Formula	Symmetry	Functional	Result
NaLi₄CuSb₂	Cc, no. 9	HSE06 hybrid DFT	computed minimum direct band gap 0.74 eV; bandgap calculated with spin–orbit coupling (SOC) 0.40 eV
Ga₅O₆N	P6₃mc, no. 186	HSE06 hybrid DFT	computed minimum direct band gap 3.85 eV